Simulation summary

the CHC(C)O + O → CC(C)O + OH reaction with all species adsorbed on Mo(111) was studied in optB88-vdW//rev-vdW-DF2 (remark: not checked against measurements), where its reaction energy (each species adsorbed separately) equals 0.99 eV.

the Langmuir–Hinshelwood step cyclo[C(CHCH2)CH(O)CHCHCHCH](a) + O(a) → cyclo[C(CHCH)CH(O)CHCHCHCH](a) + OH(a) over Ru(10-15) was studied in RPBE//rev-vdW-DF2 (remark: not checked against measurements), where its reaction energy (each species adsorbed separately) equals 0.68 eV.

The reaction BuNH2 → C4H10N* + H* (by C-H scission, on the surface's metal atoms; BuNH2 = butylamine) on bare TiN(100) slab (surface cell area 1.16 nm²) was studied in RPBE//r2SCAN+rVV10 (remark: not checked against measurements), where its reaction energy (from the separated reactants to the adsorbed products) equals 1.04 eV.

the reaction WBr5* + SiI3* → WBr4* + SiBrI3* on Si-terminated tetragonal WSi2(112) was studied in rev-vdW-DF2 (remark: this method puts whole depositions too far uphill; the surface itself rearranges; an adsorbate has partly split), where its reaction energy (each species adsorbed separately) equals -0.29 eV.

Within ωB97M-V//r2SCAN+rVV10, the reaction O-H* + GaMe3 → O-GaMe2* + CH4 (GaMe3 = trimethylgallium) at a full inhibitor layer of aniline (bound by aniline + OH* → C6H6N* + H2O; 4.5 per nm²), less one molecule per cell, on non-crystalline Al2O3 with 7.2 surface OH groups per square nanometer (surface cell area 1.11 nm²) (remark: not checked against measurements; one patch of a glass that a learned potential made; the slab has a lower form) is found to have a reaction energy (from the separated reactants to the adsorbed products) of -1.26 eV and a reaction energy (from the separated reactants to the separated products) of -1.06 eV.

Within r2SCAN+rVV10//rev-vdW-DF2, the loss of one H atom from adsorbed AlHI2 to the Al/Rh-terminated RhAl(110) surface, leaving AlI2* and H* (remark: this method puts whole depositions too far uphill; a bond is so stretched that an adsorbate may be little more than its pieces; a pose with a barely broken bond is lower) is found to have a reaction energy (each species adsorbed separately) of -0.01 eV.

The reaction MoH(C5H5)2* + H2 → MoH2(C5H5)* + CpH on amorphous SiO2 with 4.1 OH per nm², carrying the product of O-H* + MoCp2H2 → O-MoH(C5H5)2* + H2 (surface cell area 1.45 nm²) was studied in optB88-vdW//r2SCAN+rVV10 (remark: not checked against measurements; one patch of a glass that a learned potential made; the precursor's own reaction is doubtful; the slab has a lower form), where its reaction energy (from the separated reactants to the separated products) equals 2.08 eV.

The reaction La-O + HF → La-F + H-O of one molecule with one La-O bond in amorphous La2O3 (at one 2.39 Å bond picked as typical, with the attacked La bonded to 6 O, and the leaving O to 4 La at angles of 91°, 99° and 159° to the bond) was studied in r2SCAN on r2SCAN+rVV10 geometries (remark: the same calculation in r2SCAN+rVV10 missed its lab check on reaction energies; a learned potential made the glass; other bonds change too; the search is unsure in glasses with a metal; the molecule falls apart with no barrier; the attacked bond doesn't fully break), where its reaction energy (from the free gas and the empty glass, negative if favourable) equals -1.36 eV.

the reaction HI* → H* + I* on Al-terminated θ-CuAl2(001) precovered with 10.9 F per nm² (supercell area of 1.46 nm²) was studied in r2SCAN+rVV10//rev-vdW-DF2 (remark: not checked against measurements; the surface itself rearranges; the layer rearranges into a lower form than its reference; the layer has a lower arrangement that the search missed; the search may have missed a lower arrangement of the layer; may include a further rebuilding of the surface), where its reaction energy (each species adsorbed separately) equals -2.76 eV.

the reaction CHCHCCHC* → CHCCCHC* + H* on Si-terminated C49-TiSi2(021) (axes a < c < b) was studied in r2SCAN+rVV10//rev-vdW-DF2 (remark: not checked against measurements; the surface itself rearranges), where its reaction energy (each species adsorbed separately) equals 0.56 eV.

The reaction MoCl5 → MoCl4* + Cl* at a full inhibitor layer of 1-hexyne (bound by BuCCH → C6H9* + ½ H2; 5.4 per nm²) on bare W(110) (1.48 nm² cell) was studied in rev-vdW-DF2//r2SCAN+rVV10 (remark: not checked against measurements), where its reaction energy (from the separated reactants to the adsorbed products) equals 0.22 eV.

Within HSE06-D3(BJ)//r2SCAN+rVV10, the reaction N-H* + Ru(C6H6)(chd) → N-Ru(C6H6)(chd·H)* (Ru(C6H6)(chd) = (benzene)(1,3-cyclohexadiene)ruthenium) on NH2/NH3-terminated AlN(0001), with NH2 on 3/4 and NH3 on 1/4 of the topmost Al atoms (surface cell area 1.00 nm²) (remark: not checked against measurements; includes a surface proton's move; the polar slab has an unscreened field) is found to have a reaction energy (from the separated reactants to the adsorbed products, with the surface annealed) of 0.68 eV.

Within rev-vdW-DF2, the reaction Rh(cod)* → Rh(cyclo[CH2CH2CHCHCH2CHCHCH])* + H* on Rh(111) (cod: 1,5-cyclooctadiene) (remark: this method puts whole depositions too far uphill) is found to have a reaction energy (each species adsorbed separately) of 0.12 eV.

Within optB88-vdW//rev-vdW-DF2, the TiI4* + AlH3* → AlH3I* + TiI3* step on the (110) surface of Al3Ti with Al termination (remark: this method puts whole depositions too far uphill) is found to have a reaction energy (each species adsorbed separately) of -0.06 eV.

Within r2SCAN+rVV10, the reaction C3H9OSi* + H2O → C3H10OSi + OH* at a full inhibitor layer of (dimethylamino)trimethylsilane (bound by SiMe3(NMe2) + H* → SiC3H9* + C2H7N; 2.8 per nm²) on Cu native-oxide surrogate, Cu2O(100) with 5.6 bridging OH per square nanometer (surface cell area 1.43 nm²) (remark: this method missed its lab check on layers' densities and losses; the gaseous product is hardly bound there) is found to have a reaction energy (from the separated reactants to the adsorbed products) of 0.37 eV.

the reaction HfHCl* → HfH* + Cl* on Hf/N-terminated HfN(100) was studied in rev-vdW-DF2 (remark: this method puts whole depositions too far uphill; the program warned about an electronic state), where its reaction energy (each species adsorbed separately) equals 0.94 eV.

the reaction Ta(NH3)F* → Ta(NH2)(HF)* on N-terminated ε-TaN(10-11) was studied in RPBE//rev-vdW-DF2 (remark: this method puts whole depositions too far uphill), where its reaction energy (each species adsorbed separately) equals 1.65 eV.

Within optB88-vdW//rev-vdW-DF2, CH3N* → CH3* + N* on Ir(111) (remark: not checked against measurements) is found to have a reaction energy (each species adsorbed separately) of 0.40 eV.

Within RPBE//rev-vdW-DF2, the dissociation of Al(N(CH3)2)(Me-amd)* into Al(Me-amd)* and N(CH3)2* on Al/Co-terminated CoAl(110) (Me-amd: N,N'-dimethylacetamidinate) (remark: this method puts whole depositions too far uphill) is found to have a reaction energy (each species adsorbed separately) of 0.22 eV.

Within rev-vdW-DF2//r2SCAN+rVV10, the reaction CH3* + H* → CH4(g) (recombinative desorption) at the two atoms of the upper terrace's last dimer (Si-CH3 and Ge-H) on otherwise clean Si(001)-(2×1) with rebonded SB step edges (4.73 nm² supercell) (remark: not checked against measurements; a structure isn't fully relaxed; its electronic state is in doubt; the steps were kept buckled, though a level form with spins is lower in some methods) is found to have a reaction energy (to the adsorbed products, before desorption) of 1.09 eV.

The reaction SiHCl2* → SiHCl* + Cl* (decomposition of an adsorbed fragment; the group's Cl moves to a surface Si atom that is three or more bonds from its site, and its Si atom bonds to a surface Si atom that is two bonds from its site) at the two atoms of one dimer (Si-SiHCl2 and Si-H) on otherwise clean Si(001)-2×1 (2.36 nm² cell) was studied in HSE06-D3(BJ)//r2SCAN+rVV10 (remark: not checked against measurements), where its reaction energy (to the product, at the best site found) equals -0.86 eV.

Within rev-vdW-DF2, the reaction NiCl2* + SiCl3* → NiCl* + SiCl4* on Ni-terminated δ-Ni2Si(100) (axes b < a < c) (remark: this method puts whole depositions too far uphill) is found to have a reaction energy (each species adsorbed separately) of 0.97 eV.

Within optB88-vdW//rev-vdW-DF2, SiFCH3* → CH3* + SiF* on Si-terminated CoSi2(111) (remark: not checked against measurements) is found to have a reaction energy (each species adsorbed separately) of 0.30 eV.

The reaction O-H* + Hf(MeCp)2Me2 → O-Hf(MeCp)Me2* + MeCpH (Hf(MeCp)2Me2 = dimethylbis(methylcyclopentadienyl)hafnium) at a full inhibitor layer of butanethiol (bound by BuSH + OH* → C4H9S* + H2O; 3.3 per nm²), less one molecule per cell, on non-crystalline HfO2 with 6.7 surface OH groups per square nanometer (surface cell area 1.19 nm²) was studied in optB88-vdW//r2SCAN+rVV10 (remark: not checked against measurements; one patch of a glass that a learned potential made; the separated products may be too high), where its reaction energy (from the separated reactants to the separated products) equals -0.68 eV.

The reaction RuO4 → RuO4* (between the inhibitors) at a full inhibitor layer of 1,2,4-triazole (bound by triazole → C2H2N3* + ½ H2; 5.4 per nm²) on clean Cu(111) surface (surface cell area 1.48 nm²) was studied in r2SCAN+rVV10 (remark: not checked against measurements; a structure isn't fully relaxed; the inhibitors move aside, over an unknown barrier), where its reaction energy (from the separated reactants to the adsorbed products) equals -2.31 eV.

Within optB88-vdW//rev-vdW-DF2, the step in which adsorbed MoCl4 and adsorbed SiH3 react to give adsorbed MoCl3 and adsorbed SiH3Cl on Si-terminated tetragonal MoSi2(112) (remark: this method puts whole depositions too far uphill) is found to have a reaction energy (each species adsorbed separately) of -0.81 eV.

the reaction CH3CH(CH2)NC(CH3)NCH(CH3)CH3* → CH3CH(CH)NC(CH3)NCH(CH3)CH3* + H* on Co(0001) was studied in RPBE//rev-vdW-DF2 (remark: not checked against measurements), where its reaction energy (each species adsorbed separately) equals -0.18 eV.

Within HSE06-D3(BJ)//r2SCAN+rVV10, the reaction Mo(CO)6 → MoC6O6(NH2)* (in which the surface's Si-N bond parts, with what it took from the surface in brackets) at a full inhibitor layer of butanoic acid (bound by nPrCOOH + NH2* → C4H7O2* + NH3; 4.3 per nm²) on amorphous Si3N4 with 4.3 NH2 and 4.3 NH per 100 Å² of surface (surface cell area 1.16 nm²) (remark: not checked against measurements; its edge-sharing tetrahedra may be unusually reactive; one patch of a glass that a learned potential made; the slab has a lower form) is found to have a reaction energy (from the separated reactants to the adsorbed products) of 0.64 eV.